Simulation summary

r²SCAN+U gives Co1 O4 Re1 (No. 65) an electron effective mass along [001] of 0.53 m_e, an electron effective mass along b of 1.7 m_e and a me*[100] of 5.0 m_e.